Computed values

- Ti5Si3 [P63/mcm], Mn5Si3-type structure, in shear on (01-10) along [0001], other stresses relaxed: DFT (r2SCAN) minimum optical phonon frequency at Γ (21% shear strain, imaginary shown as negative) 2.78 THz
- orthorhombic IrSi [Pnma], MnP-type, b < a < c, (100)[010] shear, all other stress components relaxed: DFT (r2SCAN) lowest phonon frequency on a small supercell's q-grid at shear strain γ = 12.2% (zone-center acoustic modes omitted, negative for an unstable mode) 1.79 THz
- cubic AlAs [F-43m], uniaxial tension along [111] superimposed on a constant hydrostatic pressure of 8 GPa, other stress components relaxed, stress and strain relative to the hydrostatic state: DFT (r2SCAN) lowest vibrational frequency of a small supercell strained 20% in tension (rigid translations removed, imaginary shown as negative) 2.38 THz
- trigonal Pd2Al3 [P-3m1], D513, (10-11) plane sheared toward [-12-10], other stresses relaxed: DFT (r2SCAN) (remark: the indices depend on the axes' setting, which may be turned 180° about c from the usual one) lowest phonon frequency on a small supercell's q-grid at shear strain γ = 14% (zone-center acoustic modes omitted, negative for an unstable mode) 2.52 THz, lowest phonon frequency on a small supercell's q-grid at shear strain γ = 21% (zone-center acoustic modes omitted, negative for an unstable mode) 1.50 THz
- rhombohedral GeTe [R3m], polar rhombohedral, tensile loading along [2-1-10] with the other five stress components relaxed: DFT (r2SCAN) (remark: past the first instability in r2SCAN) lowest vibrational frequency of a small supercell strained 5% in tension (rigid translations removed, imaginary shown as negative) 1.44 THz, lowest vibrational frequency of a small supercell strained 10% in tension (rigid translations removed, imaginary shown as negative) -1.58 THz, lowest vibrational frequency of a small supercell strained 17.5% in tension (rigid translations removed, imaginary shown as negative) -2.29 THz
- cubic Ru [Fm-3m], shear plane (001), shear direction [100], remaining stresses zero: DFT (r2SCAN) (remark: past the first instability in r2SCAN) lowest phonon frequency on a small supercell's q-grid at shear strain γ = 7% (zone-center acoustic modes omitted, negative for an unstable mode) -2.03 THz, lowest phonon frequency on a small supercell's q-grid at shear strain γ = 14% (zone-center acoustic modes omitted, negative for an unstable mode) -4.44 THz, lowest phonon frequency on a small supercell's q-grid at shear strain γ = 21% (zone-center acoustic modes omitted, negative for an unstable mode) -5.48 THz
- tetragonal TiAl [P4/mmm], L1₀ structure, shear on the (001) plane in the [110] direction, all other stress components relaxed: DFT (r2SCAN) (remark: run without spin, though a magnetic state lies lower at the highest stress; past the first instability in r2SCAN) lowest phonon frequency on a small supercell's q-grid at shear strain γ = 21% (zone-center acoustic modes omitted, negative for an unstable mode) -1.74 THz
- cubic LiF [Fm-3m], shear plane (111), shear direction [11-2], remaining stresses zero: DFT (r2SCAN) lowest phonon frequency on a small supercell's q-grid at shear strain γ = 14% (zone-center acoustic modes omitted, negative for an unstable mode) 4.63 THz, lowest phonon frequency on a small supercell's q-grid at shear strain γ = 17.5% (zone-center acoustic modes omitted, negative for an unstable mode) 1.71 THz
- hexagonal TaN [P-62m], ε phase, (01-10)[0001] shear, other stress components relaxed: DFT (r2SCAN) (remark: past the first instability in r2SCAN) lowest phonon frequency on a small supercell's q-grid at shear strain γ = 21% (zone-center acoustic modes omitted, negative for an unstable mode) 0.78 THz
- ZrN [Fm-3m], in compression along [110], other stresses relaxed: DFT (r2SCAN) (remark: past the first instability in r2SCAN) lowest phonon frequency at 22% compressive strain (small-supercell wavevectors, translational modes excluded, negative if imaginary) 3.99 THz, lowest phonon frequency at 30% compressive strain (small-supercell wavevectors, translational modes excluded, negative if imaginary) -4.20 THz
- Mo2C [Pbcn], ζ-Fe2N-type structure, axes a < c < b, in shear on (010) along [100], other stresses relaxed: DFT (r2SCAN) minimum optical phonon frequency at Γ (14% shear strain, imaginary shown as negative) 2.33 THz
- cubic Ni [Fm-3m], [100] tensile deformation with full transverse and shear relaxation: DFT (PBEsol) (remark: past the first instability in PBEsol) lowest vibrational frequency of a small supercell strained 15% in tension (rigid translations removed, imaginary shown as negative) 1.69 THz, lowest vibrational frequency of a small supercell strained 17.5% in tension (rigid translations removed, imaginary shown as negative) 0.99 THz, lowest vibrational frequency of a small supercell strained 20% in tension (rigid translations removed, imaginary shown as negative) -0.80 THz, lowest vibrational frequency of a small supercell strained 30% in tension (rigid translations removed, imaginary shown as negative) -3.73 THz
- hexagonal ZnO [P63mc], hexagonal wurtzite, compressive loading parallel to [0001], cell otherwise free to deform: DFT (r2SCAN) lowest phonon frequency at 8% compressive strain (small-supercell wavevectors, translational modes excluded, negative if imaginary) 2.27 THz